DFT results

Formula  Case  Theory  Remark  Result
gas-phase reaction Hf(NEt2)(OMe)3 → Hf(NHEt)(OMe)3 + C2H4  -  r2SCAN-D4//PBE0-D3(BJ)  not checked against measurements  ΔH‡ (298 K), one step 264.0 kJ mol⁻¹
the gas-phase reaction Sn(NMe2)2 → SnH(NMe2) + MeN=CH2  -  ωB97M-V//PBE0-D3(BJ)  not checked against measurements  ΔH‡ (298 K), one step 141.3 kJ mol⁻¹; single-step barrier height in Gibbs free energy at 298 K and 1 bar 139 kJ mol⁻¹; single-step barrier height in Gibbs free energy at 500 K and 1 bar 138 kJ mol⁻¹; single-step barrier height in Gibbs free energy at 700 K and 1 bar 138 kJ mol⁻¹
gas-phase reaction PdCp(allyl) + NH3 → Pd(allyl)(NH2) + CpH  -  ωB97M(2)//PBE0-D3(BJ)  not checked against measurements; the saddle lies below the separated products; the barrier from the reactants' complex may be much higher  one-step activation enthalpy at 298 K relative to the separated reactants 94.4 kJ mol⁻¹
gas-phase reaction InH2(NEtMe) → InH3 + MeN=CHMe  -  PBE0-D3(BJ)  not checked against measurements  ΔH‡ (298 K), one step 125.7 kJ mol⁻¹; molar entropy of activation for one step at 298 K and 1 bar -3 J/(mol K)
gas-phase reaction RuO4 + Si(NH2)4 → RuO3(NHSi(NH2)3)(OH)  second reactant: a molecular model of an amino group; surface modeled: silicon nitride  PW6B95-D3(BJ)//ωB97X-D3(BJ)  not checked against measurements; spin-contaminated; part of the path wasn't followed, so the barrier may be higher  ΔH‡(298 K) relative to separated reactants on the singlet surface 123.2 kJ mol⁻¹
gas-phase reaction TiCp2Cl2 + HF → TiCpFCl2 + CpH  -  CCSD(T)//PBE0-D3(BJ)  not checked against measurements; the barrier from the reactants' complex may be much higher  one-step activation enthalpy at 298 K relative to the separated reactants 147.0 kJ mol⁻¹
gas-phase reaction PbH2 → Pb + H2  -  ωB97M-V//PBE0-D3(BJ)  not checked against measurements; the products need a change of spin  ΔH‡ (298 K), one step 93.4 kJ mol⁻¹; single-step barrier height in Gibbs free energy at 298 K and 1 bar 95 kJ mol⁻¹; single-step barrier height in Gibbs free energy at 500 K and 1 bar 96 kJ mol⁻¹; single-step barrier height in Gibbs free energy at 700 K and 1 bar 97 kJ mol⁻¹
the gas-phase abstraction Ru(cymene)(tmm) + H → Ru(cyclo[C(C(CH3)2)CHCHC(CH3)CHCH])(tmm) + H2  cymene: p-cymene, tmm: trimethylenemethane  PW6B95-D3(BJ)//ωB97X-D3(BJ)  the same calculation in ωB97M-V missed its lab check on activation energies  298 K activation enthalpy for the doublet channel measured from the separated-reactant asymptote 5.3 kJ mol⁻¹
gas-phase oxidative addition Mo(CH2CHCH2)Cp(CO) + CH3CH2I → Mo(CH2CHCH2)(C2H5)CpI(CO)  -  PW6B95-D3(BJ)//ωB97X-D3(BJ)  the same calculation in ωB97M-V missed its lab check on activation energies; backside and radical paths weren't searched  ΔH‡(298 K) relative to separated reactants on the singlet surface 40.2 kJ mol⁻¹
the gas-phase ligand exchange Co(tmeda)Cl2 + Si2H6 → CoH(tmeda)Cl + SiH3SiH2Cl  tmeda: tetramethylethylenediamine  PBE0-D3(BJ)//ωB97X-D3(BJ)  not checked against measurements; the saddle lies below the separated products  enthalpic barrier on the quartet potential energy surface at 298 K with respect to infinitely separated reactants 88.0 kJ mol⁻¹
gas-phase reaction AsH2(OSiMe3) → AsH + SiMe3(OH)  -  ωB97M-V//PBE0-D3(BJ)  not checked against measurements; the products need a change of spin  ΔH‡ (298 K), one step 215.6 kJ mol⁻¹; single-step barrier height in Gibbs free energy at 298 K and 1 bar 216 kJ mol⁻¹; single-step barrier height in Gibbs free energy at 500 K and 1 bar 216 kJ mol⁻¹; single-step barrier height in Gibbs free energy at 700 K and 1 bar 216 kJ mol⁻¹
gas-phase reaction Mo(MeCp)(CO)(NO) + Si(NH2)4 → MoH(NHSi(NH2)3)(MeCp)(CO)(NO)  second reactant: a molecular model of an amino group; surface modeled: silicon nitride  PW6B95-D3(BJ)//ωB97X-D3(BJ)  not checked against measurements  ΔH‡(298 K) relative to separated reactants on the singlet surface -5.2 kJ mol⁻¹
silyl-transfer reaction MoO<sub>2</sub>I<sub>2</sub> + SiH<sub>4</sub> → MoO<sub>2</sub>(SiH<sub>3</sub>)I + HI in the gas phase  -  ωB97M-V//ωB97X-D3(BJ)  not checked against measurements  ΔH‡(298 K) relative to separated reactants on the singlet surface 155.8 kJ mol⁻¹
the gas-phase reaction ZnH(OEt) → Zn + EtOH  -  CCSD(T)//PBE0-D3(BJ)  not checked against measurements  ΔH‡ (298 K), one step 255.3 kJ mol⁻¹
the gas-phase silylation Al(CH3)2Cl + SiH4 → Al(SiH3)(CH3)Cl + CH4  -  PBE0-D3(BJ)//ωB97X-D3(BJ)  not checked against measurements  ΔH‡(298 K) relative to separated reactants on the singlet surface 117.4 kJ mol⁻¹
gas-phase reaction MoOF4 + HOSiH2OSiH2OH → MoO(OSiH2OSiH2OH)F3 + HF  second reactant: a molecular model of a pair of neighbouring silanols; surface modeled: silica  r2SCAN-D4//ωB97X-D3(BJ)  not checked against measurements; a proton relay through the neighboring OH wasn't searched, and can be far lower  ΔH‡(298 K) relative to separated reactants on the singlet surface -7.5 kJ mol⁻¹